Simulation summary

Q: What does DFT (r2SCAN) give for a complex of added Cl and an As dangling bond (back bonds to two Ga and one In) in the vicinity of the Al₂O₃–In₀.₅Ga₀.₅As(110) interface (0.6 Å deep in In₀.₅Ga₀.₅As, from interface 1 at its top (110) face bordering Al₂O₃) (remark: one site in one model; the defect moves or rebonds away from this site; the site was built around H, so may be tight; a lower structure may be missing; the passivant doesn't stay bonded at the defect; not checked against measurements)?
A: The binding energy E_b referenced to an isolated Cl atom, positive for a bound state, with the defect charge unchanged at 0 is 2.58 eV and the E_b vs. free Cl atom (E_F = E_V of In₀.₅Ga₀.₅As, positive when bound) is 2.39 eV.

Task: estimate the DFT (r2SCAN) result for an O vacancy with added Cl near the interface of amorphous La2O3 on amorphous SiO2 (0.5 Å into the amorphous La2O3 from interface 1) (remark: one site in one model; not checked against measurements).
Answer: binding energy E_b referenced to an isolated Cl atom, positive for a bound state, with the defect charge unchanged at +1 4.05 eV and binding energy E_b referenced to an isolated Cl atom, positive for a bound state, for the Fermi level at the middle of the amorphous La₂O₃ band gap 3.77 eV